Q: What does PET-MAD-S 1.6 (machine-learned potential) give for B2 RuAl?
A: The bulk modulus is 200 GPa.
Experiment gives RuAl (Pm-3m) a bulk modulus of 208 GPa.

Q: What does SevenNet-0 (machine-learned potential) give for cubic TiBaO3 (Pm-3m) (under 4 GPa pressure, Pm-3m starting geometry)?
A: The bulk modulus is 177 GPa.
As measured, TiBaO3 (cubic perovskite, Pm-3m) at ambient pressure has a bulk modulus of 200 GPa.